(0001) face of beta-Si3N4 carrying 6.0 NH2 sites and 6.0 NH sites per nm², band of the symmetric N-H stretch of hydrogen-bonded NH2 bonded to two Si (one mode per cell) at the reacting site after the step N-MoF5* + NH3 → N-MoF4(NH2)* + HF (earlier: MoF6 binds at N-H and loses F as HF; one surface proton had also moved), cell area 1.5 nm² by r2SCAN+rVV10 (remark: such values missed their lab check in r2SCAN+rVV10; the product may have lower forms; rough for a hydrogen-bonded group) => band position with Morse anharmonic correction 2927 cm-1
a-SiO2 terminated by OH at an areal density of 4.1 nm⁻², band of the O-H stretch of hydrogen-bonded OH bonded to Si (the lower in wavenumber of 2 such; one mode per cell) at the reacting site after the step O-H* + SiMe3Cl → O-SiMe3* + HCl, cell area 1.5 nm² by r2SCAN+rVV10 (remark: such values missed their lab check in r2SCAN+rVV10; one small patch, and a learned potential made the glass; the product may have lower forms; rough for a hydrogen-bonded group) => band position with Morse anharmonic correction 3176 cm-1